formula; symmetry; case; functional; remark; ZPL energy for hole capture by the +1 charge state [eV]; reorganisation energy λ for hole capture by a centre of charge +1 [eV]; average phonon energy ⟨ħω⟩ for hole trapping at a defect of charge +1 [meV]; lower bound on the Huang–Rhys factor S for hole capture in charge state +1; crossing-point barrier for nonradiative multiphonon hole capture by the center in charge state +1 [eV]; peak emission energy E_em for hole capture at charge +1 (if radiative) [eV]
C3Mg2; C2/m; C vacancy (VC), at (0, 0, 0), Wyckoff 2a; r2SCAN with HSE06 band edges; further charges may be stable; 1.44; 0.67; 79; 8.4; 0.22; 0.77